Ta2VN3 (Cm), on the lattice of Ta2NbN3 by r2SCAN => density of states within about 0.2 eV of the Fermi energy 0.063 states/eV per atom
Ta2MoN3 (R32), +2% uniaxial strain along [0001], other dimensions held by HSE06 => density of states within about 0.2 eV of the Fermi energy 0.337 states/eV per atom, strain energy per atom 10.53 meV/atom, σ (uniaxial, tension positive) 15.69 GPa
Al4NP2Bi (P-4m2) by LDA => density of states within about 0.2 eV of the Fermi energy 0.130 states/eV per atom, G_VRH 33.93 GPa, polycrystalline Young's modulus (Hill) 90.15 GPa, stiffness matrix element C11 131.1 GPa, stiffness matrix element C12 74.08 GPa, stiffness matrix element C13 71.10 GPa
VMnAl (I4mm) by r2SCAN => density of states within about 0.2 eV of the Fermi energy 0.883 states/eV per atom, mean Fermi speed 2.514 10⁵ m/s
L12 Ni3Fe (Pm-3m) by HSE12s => density of states within about 0.2 eV of the Fermi energy 0.144 states/eV per atom, spin polarisation of the electronic states near the Fermi level 47.97 %, largest local spin magnetic moment μ_spin 3.675 Bohr magnetons; vs measured: ordered moment 3 μB (for Fe, ordered alloy, approximate value, neutron scattering)
W5Mo (P4/mmm) by r²SCAN-L => density of states within about 0.2 eV of the Fermi energy 0.470 states/eV per atom
MgSc2Ir (Fm-3m) by r²SCAN+SOC => density of states within about 0.2 eV of the Fermi energy 0.745 states/eV per atom, mean Fermi speed 2.637 10⁵ m/s
Hf2TiC3 (I4/mmm) by vdW-DF2 => density of states within about 0.2 eV of the Fermi energy 0.142 states/eV per atom